When a neutral Re vacancy in Rb2ReFCl5 (I4mm) (36-atom cell) is calculated with r²SCAN+rVV10, the calculated largest gap near EF is 0.911 eV and the calculated HOMO-LUMO gap is 0.000 eV.
We ran HSE on a neutral Ge-on-Mo antisite (site 2 of 3) in Mo5Nb6Ge (C2/m) (24-site supercell) and found that its D(E) averaged from about 0.4 eV below to about 0.4 eV above EF is 0.433 states/eV per atom.
When a two-dimensional structure of Zr2PS2 (R-3m) (2 layers thick) is calculated with HSE06+D3(BJ), the work function is 5.54 eV.
We ran r²SCAN on In2AuNiPd (11-20) (P3m1) (t_film = 8.7 Å) (remark: doubtful) and found that its D(E) averaged from about 0.2 eV below to about 0.2 eV above EF is 0.505 states/eV per atom.